Computed values

Compound & Space group & Case & Functional & Total spin moment ms of the cell [μB] & Largest on-site spin moment [μB] \\
\hline
Ca7CuO12Pt2 & C2 & point defect Bi_{Pt}, 1 in 4 & optPBE-vdW & 1 & 0.524 \\